La2Y3Ge4 [P21/c] by r2SCAN+rVV10 (remark: the magnetic order is undecided) -> magnetization M 0.04 μB per atom
tetragonal LaNb2Ge2 [I4/mmm, tetragonal] by PBEsol -> pressure derivative of the highest zone-centre vibrational frequency 3.22 cm⁻¹ per GPa, mode Grüneisen parameter of the highest-frequency zone-center phonon 1.54, pressure slope dν/dP of the highest-wavenumber Raman band 3.22 cm⁻¹ per GPa, lowest mode Grüneisen parameter among Γ-point phonons above 50 cm⁻¹ 1.03, bulk modulus under hydrostatic pressure 123 GPa, maximum zone-center phonon frequency without the nonanalytic correction 258 1/cm